When Rh6ZnIn5 in #65 is calculated with r2SCAN, the interband ε2 (0.5 eV) is 14, the interband ε2 (0.75 eV) is 22, the interband ε2 (1 eV) is 23, the interband ε2 (1.25 eV) is 21, the interband ε2 (1.5 eV) is 19 and the interband ε2 (2 eV) is 18.
When LiAu5 in #65 is calculated with r2SCAN, the field gradient Vzz (Li) is 0.01 ×10²¹ V/m².
When TlSrLaCl6 in #163 is calculated with r2SCAN+rVV10, the field gradient Vzz (Tl) is 3.52 ×10²¹ V/m², the field gradient's asymmetry (Tl) is 0.00, the field gradient Vzz (Sr) is 2.16 ×10²¹ V/m², the field gradient's asymmetry (Sr) is 0.00, the quadrupole coupling size (Sr) is 15.9 MHz and the highest NQR line (Sr) is 2.65 MHz.
When Sr2Au7Ga in #115 is calculated with r2SCAN, the quadrupole coupling size (Ga) is 13.7 MHz and the highest NQR line (Ga) is 6.87 MHz.
We ran r2SCAN+rVV10 on PtSbSe4 in #12 and found that its electrons per atom (filled shells, Pt 5d) is 8.4, its band centre from the Fermi level (filled shells, Pt 5d) is -4.62 eV, its electrons per atom (filled shells, Sb 5s) is 1.8, its band centre from the Fermi level (filled shells, Sb 5s) is -9.56 eV, its electrons per atom (filled shells, Sb 5p) is 2.5 and its electrons per atom (filled shells, Se 4p) is 4.3.
When α-copper(II) orthovanadate in #2 is calculated with r2SCAN, the elastic constant (C44) is 38.5 GPa, the elastic constant (C55) is 39.8 GPa, the elastic constant (C66) is 59.7 GPa, the elastic constant (C14) is 0.0 GPa, the elastic constant (C15) is 40.9 GPa and the elastic constant (C16) is -23.3 GPa.
When Hf2RuPdBi2 in #122 is calculated with r2SCAN, the electron mass (in the ab plane) is 0.18 m_e and the electron mass (along c) is 0.17 m_e.
When Cs2GaNpCl6 in #225 is calculated with r2SCAN+rVV10, the net moment is 0.00 μB per atom.
We ran r2SCAN on Mn4P3 in C2/m and found that its nearest neighbours (Mn–P) is 2.29 Å.
We ran r2SCAN on Ni5Cu2Al in #139 and found that its bulk modulus is 195 GPa.
We ran r2SCAN+rVV10 on C10H6ClNO in P21/c and found that its field gradient Vzz (O) is -17.9 ×10²¹ V/m², its field gradient's asymmetry (O) is 0.31, its quadrupole coupling size (O) is 11.1 MHz, its highest NQR line (O) is 3.27 MHz, its field gradient Vzz (N) is -9.31 ×10²¹ V/m² and its field gradient's asymmetry (N) is 0.14.
We ran r2SCAN shifted to the HSE06 gap + spin-orbit coupling on Ca3PbTe4 in #65 and found that its calculated onset above band gap is 0.06 eV, its onset of direct absorption at 10 per μm is 2.58 eV, its direct absorption at 589 nm is 0.00 per μm and its efficiency of an ideal solar cell 0.5 μm thick by direct absorption is 14.6 %.
We ran r2SCAN+rVV10 on AgIn3Se5 in #1 and found that its electrons per atom (filled shells, Ag 4d) is 9.8, its band centre from the valence band top (filled shells, Ag 4d) is -3.00 eV, its electrons per atom (filled shells, In 5s) is 1.0, its band centre from the valence band top (filled shells, In 5s) is -6.07 eV, its electrons per atom (filled shells, In 5p) is 1.6 and its electrons per atom (filled shells, Se 4p) is 4.5.
When Cs2NaVO4 in #11 is calculated with r2SCAN, the bulk over shear modulus is 2.18, the longitudinal sound speed is 3.66 km/s, the transverse sound speed is 1.95 km/s, the mean sound speed is 2.18 km/s, the Debye temperature is 242 K and the minimum lattice thermal conductivity is 0.58 W/(m K).
When TcAlGe in I4mm is calculated with r2SCAN, the energy above hull is 0.0 meV/atom, the cohesive energy is 5.04 eV/atom and the density is 7.75 g/cm³.
We ran r2SCAN on NaVIO6 in #149 and found that its calculated least direct gap is 0.87 eV and its calculated band gap with spin-orbit coupling is 0.78 eV.